r2SCAN gives NaAlSe2 (space group I4/mcm) a high-frequency dielectric constant ε$_{∞}$ of 5.08.
r2SCAN gives AgTeTl (space group Pnma, orthorhombic) a high-frequency dielectric constant ε$_{∞}$ of 15.32.